{"compound": "GaAl3Sc4In2Y2N12", "space_group": "#5", "method": "GGA-PBEsol", "remark": "doubtful: it includes the strain energy of another functional's geometry", "energy of mixing ΔE_mix (reference states: YInSc2Al2N6 and YInSc2Ga2N6, both in space group C2) [meV/atom]": 0.771}